Calculated properties

A neutral Cu vacancy (next to 8 Cu and 4 Ni) in RhNiCu6 (P4/mmm) (32-atom cell) was studied in r²SCAN, where its density of states within about 0.4 eV of the Fermi energy equals 0.797 states/eV per atom.
Within r²SCAN, the (101̄0) facet of Co₂Pd (P6̄2m, hexagonal) (15.5 Å slab) is found to have a net magnetization of 1.42 μ_B/atom.
Within r²SCAN, Al_Sn in Au₃In₄Sn₂ (P3̄m1, trigonal) (1/8 substitution) is found to have a density of states within about 0.4 eV of the Fermi energy of 0.319 states/eV per atom.
Within GGA-PBEsol, Yᵢ⁰ in YCu₆O₈Cl (Fm3̄m, cubic) (32-atom simulation cell) is found to have a density of states within about 0.4 eV of the Fermi energy of 0.389 states/eV per atom.
Cr_Bi in rhombohedral BiFeO₃ (R3c, rhombohedral) (1/8 substitution) was studied in optB88-vdW (remark: doubtful: it includes the strain energy of another functional's geometry), where its substitutional energy equals -0.96 eV.
Within PET-OMat-S (machine-learned potential), a neutral Ca vacancy in CaCuPtGe2 (I-4m2) (25-atom cell, from the pure elements) is found to have an E_form of 2.96 eV.
The (112̄0) facet of Sr₂AsCl (R3̄m, rhombohedral) (6.7 Å slab) was studied in HSE, where its valence band maximum below the vacuum level equals 3.60 eV.
Sr₃Au₂In₇ (C2/m, monoclinic) was studied in GGA-PBEsol, where its average volume per atom equals 25.9 Å³/atom.
Within r2SCAN+rVV10, the (11-20) surface of ZnInAsTe (R3m) (10.7 Å film) is found to have a surface formation energy of 0.58 J/m².
V_Ti⁰ (next to 1 Ir, 4 Rh and 9 Ti) in Ti₄IrRh (P4/mmm, tetragonal) (24-atom simulation cell) was studied in DFT-LDA, where its density of states within about 0.4 eV of the Fermi energy equals 0.876 states/eV per atom.
Within HSE, the (001) surface of α-TeVO4 (P21/c) (18.1 Å film) is found to have a calculated band gap of 2.68 eV.
The (100) facet of Pb₃Sn₂Se₂Te₃ (C2/m, monoclinic) (19.1 Å slab) was studied in DFT-LDA, where its valence band maximum below the vacuum level equals 4.56 eV.
Within GGA-PBEsol, a neutral Ru-on-La antisite in LaYRu2Zn (Imm2) (30-atom cell, from the pure elements) is found to have an E_form of 2.80 eV.
A vanadium atom occupying a Zr lattice site in Zr₂N₂O (Immm, orthorhombic) (+3% biaxial strain in the (100) plane (indexed on the ordered cell), 25% V doping) was studied in GGA-PBEsol, where its unit-cell parameter a equals 3.643 Å, its unit cell dimension b equals 4.112 Å, its c lattice constant equals 11.35 Å, its mean distance between the dopant and its 5 nearest neighbours equals 1.992 Å and its relative change in volume per atom equals -4.925 %.
Within HSE, S_As⁰ (site 1 of 2) in Sc₄As₃S (Cmmm, orthorhombic) (32-atom cell, chemical potentials of the pure elements) (remark: doubtful: it includes the strain energy of another functional's geometry) is found to have an E_form of -0.82 eV.
LaCuIn (P-62m) was studied in BEEF-vdW (remark: doubtful: it includes the strain energy of another functional's geometry), where its ΔHf equals -0.40 eV per atom.
Zn₂Si₃₃C₃₅ (P1, triclinic) (closely spaced impurity pair) was studied in r²SCAN, where its pair interaction energy (negative = attractive) equals -0.506 eV.
Na_K in KHS (R3m, rhombohedral) (1/12 substitution) was studied in MACE-MPA-0 (machine-learned potential), where its substitutional energy equals 0.51 eV.
Within mBEEF, Au substituting for Ag in Hf2AgS4 (Fd-3m) (12.5% Au) is found to have a density of states within about 0.4 eV of the Fermi energy of 0.366 states/eV per atom.
Within GGA-PBEsol, As substituting for Sb (site 2 of 4) in In3Al2PSb4 (R3m) (1 in 16) is found to have a substitutional energy of -0.33 eV.
Zn substituting for Fe in D019 Fe3Sn (P63/mmc) (1 in 18) was studied in r2SCAN+rVV10, where its density of states within about 0.4 eV of the Fermi energy equals 0.528 states/eV per atom, its DOS spin polarization near EF equals -33.26 %, its net magnetic moment of the simulation cell (spin only) equals 45.6 Bohr magnetons and its max. atomic spin moment ms equals 2.827 Bohr magnetons.
Within r²SCAN, Hf₅Ga₆ (Cmmm, orthorhombic) is found to have a density of states within about 0.4 eV of the Fermi energy of 0.443 states/eV per atom.
Within HSE, the (100) facet of perovskite GdMnO₃ (11.1 Å slab) (remark: not the ground state) is found to have a net magnetization of 2.20 μ_B/atom.
BaMoF6 (R-3m) was studied in r2SCAN+D3(BJ)-ATM, where its net magnetization equals 0.25 μ_B/atom.
Within GGA-PBEsol, a (100) thin film of YNi₂Sb₂ (thickness ≈ 9 Å, indices referred to the ordered cell, Pd substituted for the outermost Ni) is found to have a mean nearest-neighbor separation of 2.573 Å, a vertical distance between the top and bottom atoms of 7.382 Å and a nearest-neighbor distance between a substituted site and the rest of the film of 2.570 Å.
Within HSE, Ni_Li in a sheet of LiH₂N (dopant: Ni, 12.5%) (remark: doubtful: the cells may differ in a second way, such as a distortion that only some of them made, so their differences needn't come from the stated change) is found to have a mean distance between the dopant and its 10 nearest neighbours of 2.340 Å.
HgZn₄S₄Se (Imm2, orthorhombic) was studied in Stillinger-Weber (force field), where its polycrystalline shear modulus in the Voigt-Reuss-Hill approximation equals 26.09 GPa, its isotropic Young's modulus in the Voigt–Reuss–Hill (VRH) scheme equals 70.48 GPa, its Hill-averaged Poisson ratio equals 0.351, its longitudinal sound velocity vl (polycrystalline) equals 4.681 km/s, its shear sound speed (polycrystalline) equals 2.245 km/s and its elastic Debye temperature θD equals 270.4 K.
The (010) surface of KAuSe (Cmcm) (12.2 Å film) was studied in GGA-PBEsol, where its surface formation energy equals 0.20 J/m².
The (112̄0) facet of LaZrPd₂Sb₂ (P3̄m1, trigonal) (9.1 Å slab) was studied in GGA-PBEsol, where its work function Φ equals 3.71 eV.
Hf_La in SrLaAgSe₃ (C2/m, monoclinic) (1/6 substitution) was studied in SG4 (remark: doubtful: it includes the strain energy of another functional's geometry), where its substitutional energy equals 2.19 eV.
The (101̄1) facet of HfNi₆Ge₆ (P6/mmm, hexagonal) (7.6 Å slab) was studied in GGA-PBEsol, where its surface formation energy equals 1.46 J/m².
Within GGA-PBEsol, V_C⁰ (site 2 of 3) in Hf₈C₅N₃ (R3̄m, rhombohedral) (32-atom simulation cell) is found to have a density of states within about 0.4 eV of the Fermi energy of 0.226 states/eV per atom.